{"formula": "LaGa3Al", "sg": "I4mm", "case": "(100) surface, 9.0 Å film", "xc": "HSE06", "E_vac − EF [eV]": 3.80}
{"formula": "Zr2Cu2GeSiSb2", "sg": "P-4m2, #115", "case": "neutral point defect Zr_Ge, 32-atom cell, from the pure elements", "xc": "BEEF-vdW", "remark": "doubtful: it includes the strain energy of another functional's geometry", "defect formation energy [eV]": 1.94}
{"formula": "Sn2SSeTe2", "sg": "C2/m, #12", "case": "neutral point defect S_Sn (next to 2 Se and 4 Te), 36-atom cell, from the pure elements", "xc": "r²SCAN", "defect formation energy [eV]": 1.80}
{"formula": "PbSn2SSe2", "sg": "I4/mmm", "case": "(110) surface, 14.8 Å film", "xc": "PET-OMat-S (machine-learned potential)", "surface formation energy [J/m²]": 0.15}
{"formula": "Pd3Sn2S2", "sg": "I2_13, #199", "case": "neutral point defect Sn_S, 28-atom cell, from the pure elements", "xc": "r²SCAN", "defect formation energy [eV]": 0.91}
{"formula": "Ga2Al4AsSb5", "sg": "C2, #5", "xc": "r²SCAN+rVV10", "calculated largest energy gap near the Fermi level [eV]": 1.047, "calculated E_LUMO − E_HOMO [eV]": 1.047}
{"formula": "SrCuAs", "sg": "P-6m2", "case": "(11-20) surface, 10.4 Å film", "xc": "GGA-PBEsol", "remark": "doubtful: the gap is so narrow that the bands may be crossed or inverted", "calculated smallest direct gap [eV]": 0.174}
{"formula": "chalcopyrite silver gallium diselenide", "case": "point defect Mo_Ga, 1 in 10", "xc": "r²SCAN", "substitution energy E_sub [eV]": 2.33}
{"formula": "In6NAs5", "sg": "Cm, #8", "case": "neutral point defect V_As (site 2 of 3), 36-atom cell", "xc": "r²SCAN", "mean radial shift ⟨Δr⟩ of the defect's first neighbours (negative if inward) [Å]": -0.272, "maximum host-atom displacement [Å]": 0.518}
{"formula": "In2Al5GaSb2As6", "sg": "Fmm2, #42", "xc": "LDA", "remark": "doubtful: it includes the strain energy of another functional's geometry", "formation energy from the elements [eV per atom]": -0.31}
{"formula": "orthorhombic copper metagermanate", "case": "point defect P_O (3-fold site), 1 in 24", "xc": "mBEEF", "remark": "not the ground state; doubtful: the run may have ended in a false, metastable or unconverged electronic or spin state", "total magnetic moment per cell [μ_B]": 7}
{"formula": "Ga3BNAs3", "sg": "Cm", "case": "(010) surface, 9.1 Å film", "xc": "mBEEF", "IP [eV]": 5.26}
{"formula": "HfTiS4(100) slab", "sg": "P2_1, #4", "case": "17.4 Å film", "xc": "HSE12", "calculated smallest direct gap [eV]": 1.559}
{"formula": "Cd2STe", "sg": "Pmn21", "xc": "BLYP+D3", "remark": "doubtful: it includes the strain energy of another functional's geometry", "formation energy from the elements [eV per atom]": -0.65}
{"formula": "SrPb2Te3", "sg": "P-3m1, #164", "case": "neutral point defect Sr_Pb, 24-atom cell", "xc": "HSE06", "calculated largest energy gap near the Fermi level [eV]": 1.943, "calculated E_LUMO − E_HOMO [eV]": 1.943}
{"formula": "alpha-GeSe", "sg": "Pnma", "case": "C substituting for Se, 1 in 16", "xc": "optB86b-vdW", "remark": "doubtful: it includes the strain energy of another functional's geometry", "substitution energy E_sub [eV]": 3.92}
{"formula": "Pd5Ni(10-10) slab", "sg": "R32, #155", "case": "6.7 Å film", "xc": "HSE06", "near-Fermi-level density of states (DOS, window half-width ≈ 0.2 eV) [states/eV per atom]": 0.328, "largest single-site spin moment (m_max) [μ_B]": 1.574}
{"formula": "Ga2TeS5", "sg": "P1", "xc": "GGA-PBEsol", "remark": "doubtful: two programs disagree under PBEsol", "average volume per atom [Å^3/atom]": 25.4}
{"formula": "Mo2Ir3Rh3", "sg": "P-6m2", "case": "Cu substituting for Ir, 1 in 9", "xc": "r²SCAN", "lattice parameter a [Å]": 5.461, "length of lattice vector c [Å]": 4.362, "average bond length at the dopant site (12 nearest neighbors) [Å]": 2.707, "relative change in volume per atom [%]": -0.546}
{"formula": "NbPdCu4", "sg": "F-43m, #216", "case": "neutral point defect B_i, 24-atom cell", "xc": "r²SCAN", "maximum host-atom displacement [Å]": 0.563}
{"formula": "CdSn2Te3(100) slab", "sg": "I4/mmm, #139", "case": "8.8 Å film", "xc": "r²SCAN+SOC", "E_vac − E_CBM [eV]": 4.23}
{"formula": "Pt4S5Te3", "sg": "Pm, #6", "case": "two-dimensional crystal, 1 layer", "xc": "rVV10", "remark": "doubtful", "E_vac − E_CBM [eV]": 4.57}
{"formula": "Li6SnSi2F18", "sg": "P3, #143", "xc": "r²SCAN0", "calculated VBM–CBM gap [eV]": 10.03}
{"formula": "Ca2Zn11CuGe4", "sg": "I4/mmm, #139", "xc": "HSE06", "near-Fermi-level density of states (DOS, window half-width ≈ 0.4 eV) [states/eV per atom]": 0.194, "enthalpy of mixing ΔH_mix from the P4/mmm end members CaCu6Ge2 and CaZn6Ge2 [meV/atom]": -17.65}
{"formula": "silver antimony disulfide (AgSbS2)", "sg": "Pnma, #62", "case": "(100) face, 15.4 Å film", "xc": "HSE06", "IP [eV]": 6.08}
{"formula": "MgZn3O4(110) slab", "sg": "Cmcm, #63", "case": "11.0 Å film", "xc": "PBEsol+D3(BJ)+U", "remark": "doubtful: it includes the strain energy of another functional's geometry", "surface formation energy [J/m²]": 1.05}
{"formula": "MgHg2ZnTe4(11-20) slab", "sg": "R3m, #160", "case": "11.3 Å film", "xc": "r²SCAN", "IP [eV]": 5.33}
{"formula": "FrRuF6", "sg": "R-3m, #166", "case": "neutral point defect Cu_i, 24-atom cell, from the pure elements", "xc": "GGA-PBEsol", "defect formation energy [eV]": 0.92}
{"formula": "La3RhNi2Sn3(10-10) slab", "sg": "P-62m, #189", "case": "19.2 Å film", "xc": "BEEF-vdW", "E_vac − EF [eV]": 2.94}
{"formula": "KInH", "sg": "R-3m, #166", "case": "neutral point defect V_In, 24-atom cell", "xc": "HSE06", "calculated largest energy gap near the Fermi level [eV]": 0.389, "calculated E_LUMO − E_HOMO [eV]": 0.000}
{"formula": "HfSnPtS6", "case": "sheet", "xc": "HSE12", "IP [eV]": 7.40}
{"formula": "chromium gallium carbide MAX phase", "sg": "P6_3/mmc, #194", "case": "point defect Pb_Ga, 25% Pb", "xc": "WC", "near-Fermi-level density of states (DOS, window half-width ≈ 0.4 eV) [states/eV per atom]": 0.972, "total magnetic moment per cell [μ_B]": 0.000, "largest single-site spin moment (m_max) [μ_B]": 0.000}